DFT results

When Ni (Fm-3m) is measured, the work function is 5.35 eV. When the (0001) surface of hcp Ni in P63/mmc (6.1 Å film) is calculated with LDA, the work function is 5.52 eV.
We ran LDA on the (11-20) surface of In2GaAlN4 in P3m1 (5.1 Å film) and found that its electron affinity is 4.88 eV.
We ran PBE on Cs₂Se₃ (100) in Cmc2₁ (12.2 Å film) and found that its electron affinity is 3.51 eV.
When Ge₆SiSn₅ in P3m1 is calculated with MACE-MPA-0 (machine-learned potential), the formation energy is 0.07 eV/atom.
When 3C-germanium carbide is calculated with GFN1-xTB (tight binding), the highest zone-centre vibration of the computed cell is 665.0 cm⁻¹ and the energy of mixing from C and Ge in the Fd-3m structure is 1050 meV/atom.
When the (010) surface of Sr3Fe2O5 in Immm (5.7 Å film) is calculated with PBEsol, the density of states within about 0.2 eV of the Fermi level is 0.452 states/eV per atom, the spin polarisation near the Fermi level is -46.72 % and the largest spin moment on one atom is 2.852 μB.
We ran PBE on a Ga atom occupying a Ge lattice site in ordered Ge₀.₂₅Si₀.₇₅ in P3̄m1 (1 in 8) and found that its calculated widest gap near the Fermi level is 0.218 eV and its calculated gap between filled and empty levels is 0.000 eV.
We ran PET-MAD-S 1.6 (machine-learned potential) on a neutral Se vacancy in pyrite-type palladium diselenide (24-atom cell, Pd-rich) and found that its formation energy is 0.76 eV.
When Al₂As₃In (010) in Imm2 (6.2 Å film) is calculated with PBE, the electron affinity is 4.93 eV.
We ran MS2 on ordered K₀.₅Na₀.₅LiTe in Pmma (remark: doubtful: it includes the strain energy of another functional's geometry) and found that its formation energy is -1.08 eV/atom.
We ran PBE on HfTi in C2/m and found that its density is 9.418 g/cm³, its mean distance to the nearest neighbour is 2.975 Å, its lattice constant a is 11.04 Å, its lattice constant b is 3.101 Å, its lattice constant c is 5.286 Å and its β of the conventional cell is 118.1 °.
When ordered ZnSe₀.₅Te₀.₅ in P4̄m2 is calculated with PBEsol, the elastic constant C44 is 33.80 GPa, the Poisson's ratio (Hill average) is 0.305, the longitudinal speed of sound in a polycrystal is 4.048 km/s, the transverse speed of sound in a polycrystal is 2.144 km/s and the elastic Debye temperature is 243.7 K.
We ran PBE on a neutral Ni vacancy in breithauptite (nickel monoantimonide) (48-atom cell, Sb-rich) and found that its formation energy is 0.10 eV.
When Nb₅Sb₄ (001) in I4/m (7.1 Å film) is calculated with PBEsol (remark: doubtful: it includes the strain energy of another functional's geometry), the surface energy is 1.86 J/m2.
We ran SCAN on a S atom occupying a Cl lattice site in a sheet of ordered VCl₁.₅Br₁.₅ (16.7% S) (remark: doubtful: the cells may differ in a second way, such as a distortion that only some of them made, so their differences needn't come from the stated change) and found that its ionization potential is 6.73 eV.
When BInP₂ (112̄0) in R3m (3.6 Å film) is calculated with PBE, the ionization potential is 5.21 eV.
When tetragonal barium tin tetrafluoride is calculated with HSE06@PBE, the calculated band gap is 4.47 eV.
When a nanosheet of BiGeSbTe₄ in R3m (1 layer) is calculated with PET-OMAD-S (machine-learned potential) (remark: doubtful: it includes the strain energy of another functional's geometry), the formation energy is -0.11 eV/atom.
We ran r2SCAN on a neutral Ta vacancy (site 2 of 2) in ordered Ta₀.₆Nb₀.₄C in R3̄m (40-atom cell, from the pure elements) and found that its formation energy is 4.52 eV.
We ran PBEsol+D3 on a nanosheet of MgO₄Sn₃ in I4mm (1 layer) (remark: doubtful) and found that its ionization potential is 4.29 eV.
Measurements on SiC (phase not stated) find a work function of 3.5 eV (effective Richardson value, thermionic emission). When carborundum (100) in Ama2 (4.3 Å film) is calculated with PBEsol, the work function is 4.84 eV.
When a sheet of WMoO6 in Pmn21 (2 layers) is calculated with r2SCAN, the electron affinity is 6.95 eV.
We ran LDA on GeO₄Ti in Immm (remark: doubtful: the cell and its end members may not have kept one structure) and found that its energy of mixing from TiO2 and GeO2 in the I4/mmm structure is -33.36 meV/atom.
As measured, In (phase not stated) has a mean surface energy of 0.674 J/m² (high temperature, printed temperature unit doubtful). We ran PBEsol on bcc indium metal (110) (13.2 Å film) and found that its surface energy is 0.46 J/m2.
Measurements on MgO (Fm-3m) find an ionisation energy of 6.7 eV (MIES). When magnesia (001) in Fm3̄m (6.3 Å film) is calculated with PBE+D2, the ionization potential is 5.23 eV.
When the (010) surface of NbW in Cmme (4.6 Å film) is calculated with SevenNet-l3i5 (machine-learned potential), the surface energy is 2.86 J/m2.
We ran HSE06@PBE on C₂HfSi (101̄0) in P6₃mc (8.8 Å film) and found that its calculated smallest direct gap is 1.492 eV.
We ran PBE on HPSr₂ in P3m1 and found that its volume is 30.0 Å³/atom.
We ran PBEsol on AlAuTe₂ in R3m and found that its formation energy is -0.17 eV/atom.
We ran r2SCAN+rVV10 on CoNiPd in P3m1 and found that its density of states within about 0.4 eV of the Fermi level is 1.003 states/eV per atom, its spin polarisation near the Fermi level is -69.99 % and its largest spin moment on one atom is 2.086 μB.
We ran MACE-MPA-0 (machine-learned potential) on the (11-20) surface of CdSiN2 in R3m (4.8 Å film) and found that its surface energy is 0.70 J/m2.
We ran PBE+D3(BJ) on PdS₆Ta₂ in C2/m and found that its density of states within about 0.2 eV of the Fermi level is 0.143 states/eV per atom.